First-principles data

monoclinic Ba3CaSn2Sb4 (C2, no. 5) | PET-MAD-S 1.6 (machine-learned potential) | energy of formation -0.9 eV per atom
monoclinic Ga5AlN3Sb3 (Cm, no. 8) | rev-vdW-DF2 (remark: doubtful: it includes the strain energy of another functional's geometry) | energy of formation -0.1 eV per atom
monoclinic InSb3SeSTe4 (Pm, no. 6) | rev-vdW-DF2 | energy of formation -0.2 eV per atom
orthorhombic Ca2SiTe2Se2 (Cmmm, no. 65) | DFT (PBEsol) | energy of formation -0.9 eV per atom
monoclinic Cu4Al (P21/m, no. 11) | MACE-MPA-0 (machine-learned potential) | energy of formation -0.2 eV per atom
tetragonal Cu10Zn8InSn (I4/mmm, no. 139) | r2SCAN meta-GGA | energy of formation 0.0 eV per atom
hexagonal HfAgZn (P-6m2, no. 187) | r2SCAN meta-GGA | energy of formation -0.1 eV per atom
orthorhombic Ag2Nb3Se6Te (Amm2, no. 38) | HSE06 hybrid DFT (remark: doubtful: it includes the strain energy of another functional's geometry) | energy of formation -0.8 eV per atom
orthorhombic CuZn3Ga (Cmcm, no. 63) | HSE06 hybrid DFT (remark: doubtful: it includes the strain energy of another functional's geometry) | energy of formation 0.0 eV per atom
tetragonal Sr3Sc2O5Te (P4/mmm, no. 123) | MACE-MPA-0 (machine-learned potential) | energy of formation -3.0 eV per atom
Cs2Fe2I5Br (Cm) | r2SCAN meta-GGA | energy of formation -1.1 eV per atom
monoclinic Hg2Ge2PAs3 (C2, no. 5) | r2SCAN-L | energy of formation 0.1 eV per atom